Computed values

crystal  symmetry  functional  remark  maximum zone-center phonon frequency (no LO-TO splitting) [cm^-1]
Ni6CuAgGa4  I4/mmm  DFT (PBEsol)  without LO-TO splitting  263